DFT results

1. Ta2NbW2V4 in #12: PBEsol+DMFT calculated band gap 0.00 eV
2. CsHgAlCl6 in #149: DFT-HSE06 elastic constant C33 18.99 GPa, elastic constant C44 5.69 GPa, Poisson's ratio (Hill average) 0.359, longitudinal speed of sound in a polycrystal 2.738 km/s, transverse speed of sound in a polycrystal 1.285 km/s, elastic Debye temperature 134.8 K